DFT results

α-cristobalite SiO<sub>2</sub>(101) surface with 4.9 single silanol groups per nm², band of the bend of OH bonded to C and Hf (the lower in wavenumber of 2 such; one mode per cell) at the reacting site after the step O-HfCl3* + glycol → O-HfCl2(OCH2CH2OH)* + HCl (earlier: HfCl4 binds at O-H and loses Cl as HCl), supercell cross-section 1.6 nm²
functional: DFT-PBEsol
remark: not checked against measurements; another conformer than in r2SCAN+rVV10; the product may have lower forms; less sure, as it couples to atoms that were held
infrared band strength per cell for out-of-plane polarisation: 7.3 km/mol